DFT results

bare W(110) surface, surface W atom (bonded to 10 W, and to Si of the adsorbate; level with the adsorbate-free surface's top heavy atom) beside the adsorbed product of the step SiH3* → SiH2* + H* (earlier: SiH4 dissociates at its bond to H), adsorption density 0.88 nm⁻² by RPBE ΔSCF on r²SCAN+rVV10 geometries (remark: its lab check passed, but had no case like this; the product may have lower forms) → core-level W 4f7/2 binding energy (from the Fermi level, calibrated to one measured line) 31.23 eV, core-level W 4f7/2 binding-energy shift (relative to the substrate's own line) -0.16 eV
hydroxylated (-111) face of monoclinic-phase HfO₂ bearing 2.3 terminal and 2.3 bridging OH groups per square nanometer, W atom (in Cl5W; bonded to 5 Cl, and to O of the surface) of reacted WCl6 (split into Cl5W (on Hf and O) and Cl (on Hf)), adsorption density 0.76 nm⁻² by r²SCAN ΔSCF on r²SCAN+rVV10 geometries (remark: its lab check passed, but had no case like this; its calibration, in a metal, may not carry over; other products may be lower; less sure, as electrons probably drifted into a level that the hole pulls down; functionals disagree widely; less sure for a transition metal in a compound) → core-level W 4f7/2 binding energy (from the vacuum level of the adsorbate-free surface, calibrated to one measured line) 41.03 eV
hydroxylated α-Al2O3(0001), with 15.3 bridging OH per nm², W atom (in C5O5W; bonded to 5 C, and to O of the surface) of the adsorbed product of the step W(CO)6 → W(CO)5* + CO, coverage 0.73 per nm² by PBEsol ΔSCF on r²SCAN+rVV10 geometries (remark: its lab check passed, but had no case like this; its calibration, in a metal, may not carry over; the product may have lower forms; less sure for a transition metal in a compound) → core-level W 4f7/2 binding energy (from the vacuum level of the adsorbate-free surface, calibrated to one measured line) 36.08 eV